formula, case, functional, remark, result
clean W(110), "inhibitor layer of benzenethiol (bound by PhSH → C6H5S* + ½ H2), 1.48 nm² periodic slab model", optB88-vdW//r²SCAN+rVV10, r2SCAN+rVV10 missed its lab check on layers' densities and losses, saturation coverage θ_sat (filled until no sites remain or further molecules gain over 2.0 eV less than the first) 2.0 molecules per nm²
m-HfO2(-111) with surface chlorine in both bridging (6.9 nm⁻²) and terminal (2.3 nm⁻²) positions, "reaction Mo(PhEt)2 → Mo(PhEt)* + PhEt (Mo(PhEt)2 = bis(ethylbenzene)molybdenum), 1.31 nm² periodic slab model", r²SCAN+rVV10, includes the strain of a crowded layer, product-state length of the newly formed Mo–Cl bond 2.48 Å
clean Ru(0001), "H2O adsorbed on a full inhibitor layer of chlorotrimethylsilane (bound by SiMe3Cl → SiC3H8Cl* + ½ H2; 2.5 per nm²), 1.57 nm² periodic slab model", r²SCAN+rVV10, includes a rearrangement of the surface; some of the layer's molecules broke further as it was packed, "shortest O–Ru distance between the molecule and the surface (O in the molecule, Ru in the surface) 2.25 Å; shortest H–Cl distance between the molecule and the surface (H in the molecule, Cl in the surface) 2.26 Å; net Bader charge of the adsorbed molecule 0.02 e"
bare Cu(111), "reaction Co(CO)3(NO) → Co(CO)3* + NO* at a full inhibitor layer of aniline (bound by aniline → C6H6N* + ½ H2; 5.4 per nm²), less one molecule per cell,, 1.48 nm² cell, gas at 10 Pa", transition-state theory on optB88-vdW//r²SCAN+rVV10, "not checked against measurements; from a constrained structure, not a true saddle; the product can fall back, so it assumes a further step that takes 1 s; the top may be a constrained point on the way into the layer; with estimated vibrations", "lg(r_net / s⁻¹) per site, competing pathways excluded, T = 150 °C -30.6; lg(r_net / s⁻¹) per site, competing pathways excluded, T = 250 °C -27.2; lg(r_net / s⁻¹) per site, competing pathways excluded, T = 350 °C -24.9"